Crystal, Case, Functional, Remark, Result
non-crystalline InGaZnO4, "Ga atom (neighbours O at 1.88, 1.92, 1.97 and 2.05 Å; H at 1.63 Å; nearest metal Zn at 2.97 Å; 1.63 Å from the defect) at an O vacancy with one H 4.1 Å away (charge -1; as H on metal; the missing O was bonded to 2 Ga and 1 Zn; the metals nearest to the vacant site are In at 2.0 Å, In at 2.1 Å, In at 2.4 Å, Ga at 2.8 Å and Ga at 3.5 Å)", r2SCAN ΔSCF, "not checked against measurements; a learned potential made the glass; it may ionize in a larger cell; metals trap two of the electrons, and in HSE06 such forms are almost never as stable as charge +1; without the cell's charged background, about 0.2 eV higher per unit of positive charge", core-level Ga 2p binding-energy shift (relative to its element's mean in the defect-free film) -0.46 eV
OH-terminated α-cristobalite SiO2(101) with 4.9 OH nm⁻² as single silanols, "reaction O-GaMe2* + OH → O-GaMe(CH2)* + H2O (hydrogen abstraction by a radical; following O-H* + GaMe3 → O-GaMe2* + CH4; the grafted Ga is bonded to one O and one OH of the surface), calculated in a cell of 1.63 square nanometers", r2SCAN+rVV10, the saddle may be that of another motion, "change in the cell's outward dipole (at the transition state, from the surface before the step) -0.09 e Å"